1. NiFe₅Cr [R3m, rhombohedral]: DFT (PBEsol) E_f 0.09 eV/atom
2. AgKC₂N₂ [R3̄m, rhombohedral]: PET-OMAD-S (machine-learned potential) E_f 0.05 eV/atom; vs expt.: AgKC2N2 (P-31c): formation enthalpy -16.3 kJ/mol (298.15 K)
3. Al₂HfF₈ [C2/m, monoclinic]: PET-MAD-S 1.6 (machine-learned potential) E_f -3.56 eV/atom
4. Rh₃V₂ [Immm, orthorhombic]: vdW-DF (remark: doubtful: it includes the strain energy of another functional's geometry) E_f -0.30 eV/atom
5. AuIrZr₂ [Pmc2₁, orthorhombic]: DFT (r2SCAN) E_f -0.82 eV/atom
6. Pb2YNbO6 [C2/m]: DFT (PBEsol) E_f -2.40 eV/atom
7. Co₇Zr₄Ge₆ [Im3̄m, cubic]: DFT (r2SCAN) E_f -0.56 eV/atom
8. NbTaCd₄O₉ [P3c1, trigonal]: DFT (r2SCAN) E_f -2.14 eV/atom
9. TlHgCsCl₆ [P312, trigonal]: PET-OMAD-S (machine-learned potential) E_f -1.02 eV/atom
10. Si₂SO₃ [C2, monoclinic], C2 atomic arrangement with 38% mixed pairs: SCAN (remark: doubtful: it includes the strain energy of another functional's geometry) E_f -2.47 eV/atom
11. CuAg₇ [Pmmm, orthorhombic]: vdW-DF-cx (remark: doubtful: it includes the strain energy of another functional's geometry) E_f 0.04 eV/atom
12. Pt₅V₃ [Cmmm, orthorhombic]: hybrid DFT (HSE06) (remark: doubtful: it includes the strain energy of another functional's geometry) E_f -0.56 eV/atom
13. ordered Fe₅Al₀.₅Ga₂.₅ [Immm, orthorhombic]: DFT-LDA (remark: doubtful: it includes the strain energy of another functional's geometry) E_f -0.16 eV/atom
14. Al₂NbV₃N₂ [P3m1, trigonal]: PET-MAD-S 1.6 (machine-learned potential) E_f -0.83 eV/atom
15. PtWSe₂Te₂ [P3̄m1, trigonal]: vdW-DF-cx (remark: doubtful: it includes the strain energy of another functional's geometry) E_f -0.10 eV/atom
16. GaIn₇Te₃Se₅ [P3m1, trigonal]: PBEsol+D3 (remark: doubtful: it includes the strain energy of another functional's geometry) E_f -0.40 eV/atom